First-principles data

compound; system; theory; remark; result
gaseous MnCl; name: manganese monochloride; binary-encounter-Bethe (BEB) theory on G0W0 levels//ωB97X-D3(BJ); not checked against measurements; "electron-impact ionization rate coefficient (Maxwellian electrons, kT = 2 eV) 4.5e-16 m³/s; electron-impact ionization rate coefficient (Maxwellian electrons, kT = 3 eV) 2.8e-15 m³/s; electron-impact ionization rate coefficient (Maxwellian electrons, kT = 5 eV) 1.5e-14 m³/s; electron-impact ionization rate coefficient (Maxwellian electrons, kT = 10 eV) 6.4e-14 m³/s"
gaseous Hf(SiCl3)(NMe2)3; name: tris(dimethylamido)(trichlorosilyl)hafnium; binary-encounter-Bethe (BEB) theory on Hartree-Fock orbitals with an ωB97M-V threshold; not checked against measurements; "electron-impact ionization rate coefficient (Maxwellian electrons, kT = 2 eV) 1.1e-15 m³/s; electron-impact ionization rate coefficient (Maxwellian electrons, kT = 3 eV) 8.3e-15 m³/s; electron-impact ionization rate coefficient (Maxwellian electrons, kT = 5 eV) 5.2e-14 m³/s; electron-impact ionization rate coefficient (Maxwellian electrons, kT = 10 eV) 2.7e-13 m³/s"
gaseous V(OMe); name: methoxovanadium; binary-encounter-Bethe (BEB) theory on G0W0 levels//ωB97X-D3(BJ); not checked against measurements; "electron-impact ionization rate coefficient (Maxwellian electrons, kT = 2 eV) 1e-15 m³/s; electron-impact ionization rate coefficient (Maxwellian electrons, kT = 3 eV) 5e-15 m³/s; electron-impact ionization rate coefficient (Maxwellian electrons, kT = 5 eV) 2.2e-14 m³/s; electron-impact ionization rate coefficient (Maxwellian electrons, kT = 10 eV) 8.5e-14 m³/s"
gaseous ZnCl2(NH3); name: amminedichlorozinc; binary-encounter-Bethe (BEB) theory on G0W0 levels//ωB97X-D3(BJ); not checked against measurements; "electron-impact ionization rate coefficient (Maxwellian electrons, kT = 2 eV) 3.1e-16 m³/s; electron-impact ionization rate coefficient (Maxwellian electrons, kT = 3 eV) 2.7e-15 m³/s; electron-impact ionization rate coefficient (Maxwellian electrons, kT = 5 eV) 1.8e-14 m³/s; electron-impact ionization rate coefficient (Maxwellian electrons, kT = 10 eV) 9e-14 m³/s"
gaseous GeF2(NH2); name: amidodifluorogermanium; binary-encounter-Bethe (BEB) theory on G0W0 levels//ωB97X-D3(BJ); not checked against measurements; "electron-impact ionization rate coefficient (Maxwellian electrons, kT = 2 eV) 1.1e-16 m³/s; electron-impact ionization rate coefficient (Maxwellian electrons, kT = 3 eV) 9.8e-16 m³/s; electron-impact ionization rate coefficient (Maxwellian electrons, kT = 5 eV) 7.4e-15 m³/s; electron-impact ionization rate coefficient (Maxwellian electrons, kT = 10 eV) 4.4e-14 m³/s"
gaseous SnO(OH)2; name: dihydroxooxotin; binary-encounter-Bethe (BEB) theory on G0W0 levels//ωB97X-D3(BJ); not checked against measurements; "electron-impact ionization rate coefficient (Maxwellian electrons, kT = 2 eV) 1.8e-16 m³/s; electron-impact ionization rate coefficient (Maxwellian electrons, kT = 3 eV) 1.6e-15 m³/s; electron-impact ionization rate coefficient (Maxwellian electrons, kT = 5 eV) 1.1e-14 m³/s; electron-impact ionization rate coefficient (Maxwellian electrons, kT = 10 eV) 6e-14 m³/s"
gaseous SeO2Cl2; name: dichlorodioxoselenium; binary-encounter-Bethe (BEB) theory on G0W0 levels//ωB97X-D3(BJ); not checked against measurements; "electron-impact ionization rate coefficient (Maxwellian electrons, kT = 2 eV) 1.2e-16 m³/s; electron-impact ionization rate coefficient (Maxwellian electrons, kT = 3 eV) 1.4e-15 m³/s; electron-impact ionization rate coefficient (Maxwellian electrons, kT = 5 eV) 1.2e-14 m³/s; electron-impact ionization rate coefficient (Maxwellian electrons, kT = 10 eV) 7.3e-14 m³/s"
gaseous MoCp2Br; name: bromobis(cyclopentadienyl)molybdenum; binary-encounter-Bethe (BEB) theory on Hartree-Fock orbitals with an ωB97M-V threshold; "not checked against measurements; its ionization threshold is unsure"; electron-impact ionization rate coefficient (Maxwellian electrons, kT = 2 eV) 1.8e-15 m³/s
gaseous InMe2(SH); name: dimethyl(sulfanyl)indium; binary-encounter-Bethe (BEB) theory on G0W0 levels//ωB97X-D3(BJ); not checked against measurements; "electron-impact ionization rate coefficient (Maxwellian electrons, kT = 2 eV) 5.9e-16 m³/s; electron-impact ionization rate coefficient (Maxwellian electrons, kT = 3 eV) 4.3e-15 m³/s; electron-impact ionization rate coefficient (Maxwellian electrons, kT = 5 eV) 2.5e-14 m³/s; electron-impact ionization rate coefficient (Maxwellian electrons, kT = 10 eV) 1.2e-13 m³/s"
gaseous SnHEt; name: ethylhydridotin; binary-encounter-Bethe (BEB) theory on G0W0 levels//ωB97X-D3(BJ); not checked against measurements; "electron-impact ionization rate coefficient (Maxwellian electrons, kT = 2 eV) 7.4e-16 m³/s; electron-impact ionization rate coefficient (Maxwellian electrons, kT = 3 eV) 4.5e-15 m³/s; electron-impact ionization rate coefficient (Maxwellian electrons, kT = 5 eV) 2.3e-14 m³/s; electron-impact ionization rate coefficient (Maxwellian electrons, kT = 10 eV) 1e-13 m³/s"
gaseous LaCl3(NHMe2); name: trichloro(dimethylamine)lanthanum; binary-encounter-Bethe (BEB) theory on G0W0 levels//ωB97X-D3(BJ); not checked against measurements; "electron-impact ionization rate coefficient (Maxwellian electrons, kT = 2 eV) 6.1e-16 m³/s; electron-impact ionization rate coefficient (Maxwellian electrons, kT = 3 eV) 5.3e-15 m³/s; electron-impact ionization rate coefficient (Maxwellian electrons, kT = 5 eV) 3.5e-14 m³/s; electron-impact ionization rate coefficient (Maxwellian electrons, kT = 10 eV) 1.8e-13 m³/s"
gaseous TiCl3(OH); name: trichloro(hydroxo)titanium; binary-encounter-Bethe (BEB) theory on G0W0 levels//ωB97X-D3(BJ); not checked against measurements; "electron-impact ionization rate coefficient (Maxwellian electrons, kT = 2 eV) 2.3e-16 m³/s; electron-impact ionization rate coefficient (Maxwellian electrons, kT = 3 eV) 2.5e-15 m³/s; electron-impact ionization rate coefficient (Maxwellian electrons, kT = 5 eV) 1.9e-14 m³/s; electron-impact ionization rate coefficient (Maxwellian electrons, kT = 10 eV) 1e-13 m³/s"
gaseous VF; name: vanadium monofluoride; binary-encounter-Bethe (BEB) theory on G0W0 levels//ωB97X-D3(BJ); not checked against measurements; "electron-impact ionization rate coefficient (Maxwellian electrons, kT = 2 eV) 5.4e-16 m³/s; electron-impact ionization rate coefficient (Maxwellian electrons, kT = 3 eV) 2.8e-15 m³/s; electron-impact ionization rate coefficient (Maxwellian electrons, kT = 5 eV) 1.2e-14 m³/s; electron-impact ionization rate coefficient (Maxwellian electrons, kT = 10 eV) 4.8e-14 m³/s"
gaseous Ta(O)Me2; name: dimethyloxotantalum; binary-encounter-Bethe (BEB) theory on G0W0 levels//ωB97X-D3(BJ); not checked against measurements; "electron-impact ionization rate coefficient (Maxwellian electrons, kT = 2 eV) 5.3e-16 m³/s; electron-impact ionization rate coefficient (Maxwellian electrons, kT = 3 eV) 3.6e-15 m³/s; electron-impact ionization rate coefficient (Maxwellian electrons, kT = 5 eV) 2.1e-14 m³/s; electron-impact ionization rate coefficient (Maxwellian electrons, kT = 10 eV) 1e-13 m³/s"
gaseous Mo(NH2)2; name: diamidomolybdenum; binary-encounter-Bethe (BEB) theory on G0W0 levels//ωB97X-D3(BJ); not checked against measurements; "electron-impact ionization rate coefficient (Maxwellian electrons, kT = 2 eV) 1.1e-15 m³/s; electron-impact ionization rate coefficient (Maxwellian electrons, kT = 3 eV) 5.9e-15 m³/s; electron-impact ionization rate coefficient (Maxwellian electrons, kT = 5 eV) 2.7e-14 m³/s; electron-impact ionization rate coefficient (Maxwellian electrons, kT = 10 eV) 1.1e-13 m³/s"
gaseous Zn(Me-amd); name: (N,N'-dimethylacetamidinato)zinc; binary-encounter-Bethe (BEB) theory on G0W0 levels//ωB97X-D3(BJ); not checked against measurements; "electron-impact ionization rate coefficient (Maxwellian electrons, kT = 2 eV) 1.2e-15 m³/s; electron-impact ionization rate coefficient (Maxwellian electrons, kT = 3 eV) 6.3e-15 m³/s; electron-impact ionization rate coefficient (Maxwellian electrons, kT = 5 eV) 3.1e-14 m³/s; electron-impact ionization rate coefficient (Maxwellian electrons, kT = 10 eV) 1.4e-13 m³/s"
gaseous Mo(NtBu)2Cl; name: bis(tert-butylimido)chloromolybdenum; binary-encounter-Bethe (BEB) theory on G0W0 levels//ωB97X-D3(BJ); not checked against measurements; "electron-impact ionization rate coefficient (Maxwellian electrons, kT = 2 eV) 1e-15 m³/s; electron-impact ionization rate coefficient (Maxwellian electrons, kT = 3 eV) 7.8e-15 m³/s; electron-impact ionization rate coefficient (Maxwellian electrons, kT = 5 eV) 5e-14 m³/s; electron-impact ionization rate coefficient (Maxwellian electrons, kT = 10 eV) 2.6e-13 m³/s"
gaseous Cr(CO)5(PF3); name: pentacarbonyl(trifluorophosphine)chromium; binary-encounter-Bethe (BEB) theory on G0W0 levels//ωB97X-D3(BJ); not checked against measurements; "electron-impact ionization rate coefficient (Maxwellian electrons, kT = 2 eV) 5.1e-16 m³/s; electron-impact ionization rate coefficient (Maxwellian electrons, kT = 3 eV) 3.5e-15 m³/s; electron-impact ionization rate coefficient (Maxwellian electrons, kT = 5 eV) 2.2e-14 m³/s; electron-impact ionization rate coefficient (Maxwellian electrons, kT = 10 eV) 1.3e-13 m³/s"
gaseous Ru(CO)4(CNMe); name: tetracarbonyl(methyl isocyanide)ruthenium; binary-encounter-Bethe (BEB) theory on G0W0 levels//ωB97X-D3(BJ); not checked against measurements; "electron-impact ionization rate coefficient (Maxwellian electrons, kT = 2 eV) 1.1e-15 m³/s; electron-impact ionization rate coefficient (Maxwellian electrons, kT = 3 eV) 6.2e-15 m³/s; electron-impact ionization rate coefficient (Maxwellian electrons, kT = 5 eV) 3.4e-14 m³/s; electron-impact ionization rate coefficient (Maxwellian electrons, kT = 10 eV) 1.7e-13 m³/s"
gaseous ZrF4(AsH3); name: (arsine)tetrafluorozirconium; binary-encounter-Bethe (BEB) theory on G0W0 levels//ωB97X-D3(BJ); not checked against measurements; "electron-impact ionization rate coefficient (Maxwellian electrons, kT = 2 eV) 9.2e-17 m³/s; electron-impact ionization rate coefficient (Maxwellian electrons, kT = 3 eV) 1.1e-15 m³/s; electron-impact ionization rate coefficient (Maxwellian electrons, kT = 5 eV) 1e-14 m³/s; electron-impact ionization rate coefficient (Maxwellian electrons, kT = 10 eV) 6.8e-14 m³/s"
gaseous CoCp(CNMe); name: (cyclopentadienyl)(methyl isocyanide)cobalt; binary-encounter-Bethe (BEB) theory on G0W0 levels//ωB97X-D3(BJ); not checked against measurements; "electron-impact ionization rate coefficient (Maxwellian electrons, kT = 2 eV) 1.6e-15 m³/s; electron-impact ionization rate coefficient (Maxwellian electrons, kT = 3 eV) 8.4e-15 m³/s; electron-impact ionization rate coefficient (Maxwellian electrons, kT = 5 eV) 4e-14 m³/s; electron-impact ionization rate coefficient (Maxwellian electrons, kT = 10 eV) 1.8e-13 m³/s"
gaseous ZnCl2(NCMe); name: (acetonitrile)dichlorozinc; binary-encounter-Bethe (BEB) theory on G0W0 levels//ωB97X-D3(BJ); not checked against measurements; "electron-impact ionization rate coefficient (Maxwellian electrons, kT = 2 eV) 3.7e-16 m³/s; electron-impact ionization rate coefficient (Maxwellian electrons, kT = 3 eV) 3.1e-15 m³/s; electron-impact ionization rate coefficient (Maxwellian electrons, kT = 5 eV) 2.1e-14 m³/s; electron-impact ionization rate coefficient (Maxwellian electrons, kT = 10 eV) 1.1e-13 m³/s"
gaseous Zr(OEt)3; name: triethoxozirconium; binary-encounter-Bethe (BEB) theory on G0W0 levels//ωB97X-D3(BJ); not checked against measurements; "electron-impact ionization rate coefficient (Maxwellian electrons, kT = 2 eV) 1.6e-15 m³/s; electron-impact ionization rate coefficient (Maxwellian electrons, kT = 3 eV) 8.4e-15 m³/s; electron-impact ionization rate coefficient (Maxwellian electrons, kT = 5 eV) 4.4e-14 m³/s; electron-impact ionization rate coefficient (Maxwellian electrons, kT = 10 eV) 2.1e-13 m³/s"
gaseous Ru(MeCp)2; name: bis(methylcyclopentadienyl)ruthenium; binary-encounter-Bethe (BEB) theory on G0W0 levels//ωB97X-D3(BJ); not checked against measurements; "electron-impact ionization rate coefficient (Maxwellian electrons, kT = 2 eV) 2.6e-15 m³/s; electron-impact ionization rate coefficient (Maxwellian electrons, kT = 3 eV) 1.4e-14 m³/s; electron-impact ionization rate coefficient (Maxwellian electrons, kT = 5 eV) 7e-14 m³/s; electron-impact ionization rate coefficient (Maxwellian electrons, kT = 10 eV) 3e-13 m³/s"